{"compound": "a Ga vacancy with added H near the interface of amorphous SiO2 on β-Ga2O3(-201)", "system": "2.5 Å into the β-Ga2O3 from interface 1", "method": "HISS", "remark": "one site in one model; shallow levels aren't counted; includes a wider rearrangement of the stack", "stable charge with the Fermi level at the VBM of β-Ga2O3 [e]": 2, "ground-state charge q at the n-type limit (E_F = CBM) of β-Ga2O3 [e]": -2}